Simulation summary

With PBEsol + transition-state theory with r2SCAN vibrations, we obtain for a single Al vacancy at the Al-terminated RuAl(111) surface (CsCl type) (unreconstructed, termination with the lowest surface energy) (remark: the same calculation in r2SCAN missed its lab check on pure metals' adatoms; this ideal face wouldn't be stable in equilibrium; uses lower magnetic states in which it wasn't relaxed) a log10 of the defect diffusivity in cm²/s at 300 °C of -12.4, a lg(δD) for surface mass transport, δD in cm³/s, T = 100 °C, stoichiometric crystal of -35.0, a lg(δD) for surface mass transport, δD in cm³/s, T = 300 °C, stoichiometric crystal of -26.7 and a lg(δD) for surface mass transport, δD in cm³/s, T = 400 °C, stoichiometric crystal of -24.4.
Calculations on Si on Zr's site paired with one Zr vacancy in ZrSi2 (Cmcm) with RPBE + transition-state theory with r2SCAN vibrations (remark: the same calculation in r2SCAN missed its lab check on diffusion in compounds; a lower path may exist) yield a log10 of the defect diffusion coefficient along the b axis in cm²/s at 300 °C of -40.7.
With RPBE + transition-state theory with r2SCAN vibrations, we obtain for a single Si vacancy at the Si-terminated Ta2Si(211) surface (CuAl2 type) (most stable of the surface-atom displacements tried in the original surface cell) (remark: the same calculation in r2SCAN missed its lab check on pure metals' adatoms; this form of the face wouldn't be stable in equilibrium) a log10 of the surface-defect hopping diffusivity in cm²/s at 300 °C, transverse to [-111] of -21.8, a log10 [δ_sD_s (cm³/s)] across [-111], 100 °C, stoichiometric compound of -46.2, a log10 [δ_sD_s (cm³/s)] across [-111], 300 °C, stoichiometric compound of -33.2 and a log10 [δ_sD_s (cm³/s)] across [-111], 400 °C, stoichiometric compound of -29.6.
With PBEsol + transition-state theory with r2SCAN vibrations, we obtain for Pt-Si divacancy in Pt2Si (I4/mmm) (remark: the same calculation in r2SCAN missed its lab check on diffusion in compounds) a log10 of the basal-plane defect diffusion coefficient in cm²/s at 300 °C of -11.2.
Calculations on the Mo adatom on bcc Mo(321) (ideal cut) with r2SCAN + transition-state theory with r2SCAN vibrations (remark: this method missed its lab check) yield a log10 of the surface-defect hopping diffusivity in cm²/s at 300 °C, transverse to [-111] of -16.0, a log10[δ_s D_s (cm³/s)] across [-111] at T = 100 °C of -39.5, a log10[δ_s D_s (cm³/s)] across [-111] at T = 300 °C of -28.9 and a log10[δ_s D_s (cm³/s)] across [-111] at T = 400 °C of -25.9.
With PBEsol + transition-state theory with r2SCAN vibrations, we obtain for the Ru vacancy on Ru/Si-terminated Pnma Ru2Si(010) (ideal cut) (remark: the same calculation in r2SCAN missed its lab check on pure metals' adatoms; a lower path may exist; this ideal face wouldn't be stable in equilibrium) a log10 D of the defect itself, not weighted by its concentration, in cm²/s at 300 °C along [100] of -15.8, a decimal logarithm of the thickness-weighted surface mass diffusivity δD in cm³/s at 100 °C, [100] direction, in the stoichiometric crystal of -42.8, a decimal logarithm of the thickness-weighted surface mass diffusivity δD in cm³/s at 300 °C, [100] direction, in the stoichiometric crystal of -31.3 and a decimal logarithm of the thickness-weighted surface mass diffusivity δD in cm³/s at 400 °C, [100] direction, in the stoichiometric crystal of -28.1.
With RPBE + transition-state theory with r2SCAN vibrations, we obtain for the Si vacancy on the Si-terminated C40-TaSi2(10-11) surface (most stable of the surface-atom displacements tried in the original surface cell) (remark: the same calculation in r2SCAN missed its lab check on pure metals' adatoms; its lowest form is 2 × Si vacancy plus Si adatom; a lower path may exist) a log10 D of the defect itself, not weighted by its concentration, in cm²/s at 300 °C along [010] of -11.0, a decimal logarithm of the thickness-weighted surface mass diffusivity δD in cm³/s at 100 °C, [010] direction, in the stoichiometric crystal of -30.7, a decimal logarithm of the thickness-weighted surface mass diffusivity δD in cm³/s at 300 °C, [010] direction, in the stoichiometric crystal of -23.4 and a decimal logarithm of the thickness-weighted surface mass diffusivity δD in cm³/s at 400 °C, [010] direction, in the stoichiometric crystal of -21.4.
With PBEsol + transition-state theory with r2SCAN vibrations, we obtain for the Al vacancy defect on the CrB-type HfAl(001) surface terminated by both Al and Hf atoms (ideal bulk termination) (remark: the same calculation in r2SCAN missed its lab check on pure metals' adatoms; this ideal face wouldn't be stable in equilibrium) a log10 D of the defect itself, not weighted by its concentration, in cm²/s at 300 °C along [100] of -8.0, a decimal logarithm of the thickness-weighted surface mass diffusivity δD in cm³/s at 100 °C, [100] direction, in the stoichiometric crystal of -31.1, a decimal logarithm of the thickness-weighted surface mass diffusivity δD in cm³/s at 300 °C, [100] direction, in the stoichiometric crystal of -23.8 and a decimal logarithm of the thickness-weighted surface mass diffusivity δD in cm³/s at 400 °C, [100] direction, in the stoichiometric crystal of -21.8.
With RPBE + transition-state theory with r2SCAN vibrations, we obtain for the Zr adatom on Al/Zr-terminated L12 Al3Zr(111) (ideal cut) (remark: the same calculation in r2SCAN missed its lab check on pure metals' adatoms; its lowest form is Zr on Al's site plus Al adatom; uses lower magnetic states in which it wasn't relaxed) a log10 of the defect diffusivity in cm²/s at 300 °C of -8.3, a lg(δD) for surface mass transport, δD in cm³/s, T = 100 °C, stoichiometric crystal of -50.8, a lg(δD) for surface mass transport, δD in cm³/s, T = 300 °C, stoichiometric crystal of -36.3 and a lg(δD) for surface mass transport, δD in cm³/s, T = 400 °C, stoichiometric crystal of -32.2.
With PBEsol + transition-state theory with r2SCAN vibrations, we obtain for Al surface vacancy on C15 Al2Lu(111) (Al-terminated) (unreconstructed, termination with the lowest surface energy) (remark: the same calculation in r2SCAN missed its lab check on pure metals' adatoms) a log10 of the defect diffusivity in cm²/s at 300 °C of -7.5, a lg(δD) for surface mass transport, δD in cm³/s, T = 100 °C, stoichiometric crystal of -31.3, a lg(δD) for surface mass transport, δD in cm³/s, T = 300 °C, stoichiometric crystal of -23.4 and a lg(δD) for surface mass transport, δD in cm³/s, T = 400 °C, stoichiometric crystal of -21.3.
Calculations on a surface vacancy in fcc Cu(331) (ideal bulk termination) with RPBE + transition-state theory with r2SCAN vibrations (remark: the same calculation in r2SCAN missed its lab check on pure metals' adatoms) yield a log10 of the surface-defect hopping diffusivity in cm²/s at 300 °C, transverse to [-110] of -9.3, a log10[δ_s D_s (cm³/s)] across [-110] at T = 100 °C of -25.7, a log10[δ_s D_s (cm³/s)] across [-110] at T = 300 °C of -19.3 and a log10[δ_s D_s (cm³/s)] across [-110] at T = 400 °C of -17.6.
With r2SCAN + transition-state theory with r2SCAN vibrations, we obtain for Mo_Al-V_Al pair in Al5Mo (R-3c) (remark: this method missed its lab check on diffusion in compounds) a log10 D_d ∥ c (defect diffusivity in cm²/s, T = 300 °C) of -21.3.
With PBEsol + transition-state theory with r2SCAN vibrations, we obtain for interstitial Si in IrSi (Pnma) (remark: the same calculation in r2SCAN missed its lab check on diffusion in compounds; the perfect crystal would probably distort at 0 K; the crystal distorts easily, so it may depend on the cell) a log10 D_d ∥ c (defect diffusivity in cm²/s, T = 300 °C) of -6.7.
Calculations on a vacancy on the Zr sublattice at the Si-terminated (010) surface of CrB-type ZrSi (unreconstructed, termination with the lowest surface energy) with r2SCAN + transition-state theory with r2SCAN vibrations (remark: this method missed its lab check on pure metals' adatoms; uses lower magnetic states in which it wasn't relaxed) yield a log10 D of the defect itself, not weighted by its concentration, in cm²/s at 300 °C along [001] of -25.5, a decimal logarithm of the thickness-weighted surface mass diffusivity δD in cm³/s at 100 °C, [001] direction, in the stoichiometric crystal of -73.8, a decimal logarithm of the thickness-weighted surface mass diffusivity δD in cm³/s at 300 °C, [001] direction, in the stoichiometric crystal of -50.7 and a decimal logarithm of the thickness-weighted surface mass diffusivity δD in cm³/s at 400 °C, [001] direction, in the stoichiometric crystal of -44.4.
Calculations on the point defect Hf_i in Hf2Si (I4/mcm) with PBEsol + transition-state theory with r2SCAN vibrations (remark: the same calculation in r2SCAN missed its lab check on diffusion in compounds; a lower path may exist) yield a log10 of the basal-plane defect diffusion coefficient in cm²/s at 300 °C of -4.2.
Calculations on the point defect Vac_Cu in Cu2Al3 (P-3m1) with r2SCAN + transition-state theory with r2SCAN vibrations (remark: this method missed its lab check on diffusion in compounds; a lower path may exist) yield a log10 D_d ∥ c (defect diffusivity in cm²/s, T = 300 °C) of -17.3.
With PBEsol + transition-state theory with r2SCAN vibrations, we obtain for the Al adatom on CuAl(110) (C2/m phase, Al-terminated) (most stable ideal bulk termination, β = 125° cell setting) (remark: the same calculation in r2SCAN missed its lab check on pure metals' adatoms; this ideal face wouldn't be stable in equilibrium; the path runs obliquely to this direction) a log10 of the surface-defect hopping diffusivity in cm²/s at 300 °C, transverse to [1-10] of -6.0.
Calculations on the Rh vacancy on Rh-terminated Pnma Rh2Si(100) (ideal cut, lowest-energy termination) with PBEsol + transition-state theory with r2SCAN vibrations (remark: the same calculation in r2SCAN missed its lab check on pure metals' adatoms; a lower form of the defect may exist) yield a log10 D of the defect itself, not weighted by its concentration, in cm²/s at 300 °C along [010] of -7.6, a decimal logarithm of the thickness-weighted surface mass diffusivity δD in cm³/s at 100 °C, [010] direction, in the stoichiometric crystal of -20.8, a decimal logarithm of the thickness-weighted surface mass diffusivity δD in cm³/s at 300 °C, [010] direction, in the stoichiometric crystal of -17.4 and a decimal logarithm of the thickness-weighted surface mass diffusivity δD in cm³/s at 400 °C, [010] direction, in the stoichiometric crystal of -16.4.
With PBEsol + transition-state theory with r2SCAN vibrations, we obtain for substitutional Al on the V sublattice paired with a single V vacancy in Al3V (I4/mmm) (Al3Ti-type structure) (remark: the same calculation in r2SCAN missed its lab check on diffusion in compounds; uses lower magnetic states in which it wasn't relaxed) a log10 of the basal-plane defect diffusion coefficient in cm²/s at 300 °C of -32.3.
With PBEsol + transition-state theory with r2SCAN vibrations, we obtain for Ti on Si's site paired with one Si vacancy in Ti5Si3 (P63/mcm) (remark: the same calculation in r2SCAN missed its lab check on diffusion in compounds; a lower path may exist) a log10 of the basal-plane defect diffusion coefficient in cm²/s at 300 °C of -29.3.
Calculations on the Sc adatom on Sc/Si-terminated CrB-type ScSi(001) (ideal cut) with r2SCAN + transition-state theory with r2SCAN vibrations (remark: this method missed its lab check on pure metals' adatoms; may include the magnetism of the slab's underside; uses lower magnetic states in which it wasn't relaxed) yield a log10 D of the defect itself, not weighted by its concentration, in cm²/s at 300 °C along [100] of -13.0, a decimal logarithm of the thickness-weighted surface mass diffusivity δD in cm³/s at 100 °C, [100] direction, in the stoichiometric crystal of -47.7, a decimal logarithm of the thickness-weighted surface mass diffusivity δD in cm³/s at 300 °C, [100] direction, in the stoichiometric crystal of -34.3 and a decimal logarithm of the thickness-weighted surface mass diffusivity δD in cm³/s at 400 °C, [100] direction, in the stoichiometric crystal of -30.6.
Calculations on Rh_Si-V_Si pair in RhSi (Pnma) with RPBE + transition-state theory with r2SCAN vibrations (remark: the same calculation in r2SCAN missed its lab check on diffusion in compounds; a lower path may exist) yield a log10 of the defect diffusion coefficient along the b axis in cm²/s at 300 °C of -10.1.
Calculations on the Ni adatom on Ni-terminated δ-Ni2Si(100) (unreconstructed, termination with the lowest surface energy) with PBEsol + transition-state theory with r2SCAN vibrations (remark: the same calculation in r2SCAN missed its lab check on pure metals' adatoms; a lower path may exist) yield a log10 of the surface-defect hopping diffusivity in cm²/s at 300 °C, transverse to [010] of -13.7, a log10 [δ_sD_s (cm³/s)] across [010], 100 °C, stoichiometric compound of -34.2, a log10 [δ_sD_s (cm³/s)] across [010], 300 °C, stoichiometric compound of -25.5 and a log10 [δ_sD_s (cm³/s)] across [010], 400 °C, stoichiometric compound of -23.1.
Calculations on the Ru adatom on the Si-terminated RuSi(111) surface (CsCl structure) (unreconstructed, termination with the lowest surface energy) with PBEsol + transition-state theory with r2SCAN vibrations (remark: the same calculation in r2SCAN missed its lab check on pure metals' adatoms; this ideal face wouldn't be stable in equilibrium) yield a log10 of the defect diffusivity in cm²/s at 300 °C of -22.8, a lg(δD) for surface mass transport, δD in cm³/s, T = 100 °C, stoichiometric crystal of -57.0, a lg(δD) for surface mass transport, δD in cm³/s, T = 300 °C, stoichiometric crystal of -40.6 and a lg(δD) for surface mass transport, δD in cm³/s, T = 400 °C, stoichiometric crystal of -36.1.